DFT results

Q: What does SCAN+rVV10 give for orthorhombic Na₂S₂Se₂SiZn (space group Fmm2, orthorhombic) (biaxially strained by +2.4% in the (010) plane, cell otherwise fixed)?
A: The strain-induced change in total energy is 8.909 meV/atom and the average in-plane stress (tensile positive) is 2.420 GPa.